DFT results

We ran r2SCAN, for the best-conducting or the mean polarisation on antiperovskite AlTi3N (remark: above a zero of ε1 at 0.97 eV that is too damped to count) and found that its ħω_p of the lowest plasmon (most conductive polarisation or polarisation average) is 14.42 eV.
We ran r2SCAN, for the best-conducting or the mean polarisation on Zn7Pd4La3 (space group C2/m, #12) and found that its ħω_p of the lowest plasmon (most conductive polarisation or polarisation average) is 12.28 eV.
When Na2ZnSn3 (space group Cm) is calculated with r2SCAN, for the best-conducting or the mean polarisation (remark: above a zero of ε1 at 0.43 eV that is too damped to count), the ħω_p of the lowest plasmon (most conductive polarisation or polarisation average) is 11.89 eV.
When Heusler InCu2Sc is calculated with r2SCAN+rVV10, for the best-conducting or the mean polarisation (remark: above a zero of ε1 at 1.02 eV that is too damped to count), the ħω_p of the lowest plasmon (most conductive polarisation or polarisation average) is 13.23 eV.
We ran r2SCAN+rVV10, for the best-conducting or the mean polarisation on Co2YSi2 (space group I4/mmm, #139) (remark: above a zero of ε1 at 1.94 eV that is too damped to count) and found that its ħω_p of the lowest plasmon (most conductive polarisation or polarisation average) is 17.45 eV.
We ran r2SCAN, for the best-conducting or the mean polarisation on Ir2Rh7 (space group P-31m, #162) and found that its ħω_p of the lowest plasmon (most conductive polarisation or polarisation average) is 9.21 eV.
We ran r2SCAN, for the best-conducting or the mean polarisation on Sr4Zn3Ge (space group Pmm2) and found that its ħω_p of the lowest plasmon (most conductive polarisation or polarisation average) is 10.28 eV.
We ran r2SCAN, for the best-conducting or the mean polarisation on Mo4N3 (space group Imm2, #44) (remark: above a zero of ε1 at 1.78 eV that is too damped to count) and found that its ħω_p of the lowest plasmon (most conductive polarisation or polarisation average) is 13.41 eV.